First-principles data

We ran DFT-PBEsol on HfCa6O8 (#225) and found that its hole conductivity effective mass (directional harmonic mean) is 1.264 m0.
When a sheet of SnSSe is calculated with DFT-PBE, the hole conductivity effective mass (directional harmonic mean) is 0.379 m0.
When KLaZr2O6 (Pmm2) is calculated with DFT-PBEsol (remark: doubtful), the hole conductivity effective mass (directional harmonic mean) is 2.077 m0.
We ran LAK on ZrAl2O5 (#63) (biaxial ε_∥ = +1%, (001) plane) and found that its hole conductivity effective mass (directional harmonic mean) is 1.163 m0.